Computed values

amorphous gallium zinc oxide with an atomic Ga:Zn ratio of 1:2, Zn atom (bonded to 4 O; 3.26 Å from the defect) at an O vacancy holding one H (charge +1; as H on metal; the missing O was bonded to 1 Ga and 2 Zn; nearest metals Ga at 1.8 Å, Zn at 1.9 Å, Zn at 2.4 Å, Zn at 3.3 Å and Zn at 3.4 Å); r²SCAN (remark: such values missed their lab check; a learned potential made the glass); ⁶⁷Zn quadrupole coupling C_Q (eQV_zz/h): 15.8 MHz; EFG asymmetry parameter η: 0.54